Computed values

AgAsSe2 (space group P4mm)
functional: r²SCAN
remark: has imaginary modes; may be too low, without LO-TO splitting
ω_max: 269 1/cm

CuAu-ordered InAlAs2 (space group P-4m2)
functional: r2SCAN + SOC
Sa (undoped, 600 K): -695 μV K⁻¹
Sa (undoped, 900 K): -460 μV K⁻¹
thermoelectric power of the undoped crystal parallel to the c axis at 600 K: -585 μV K⁻¹
thermoelectric power of the undoped crystal parallel to the c axis at 900 K: -337 μV K⁻¹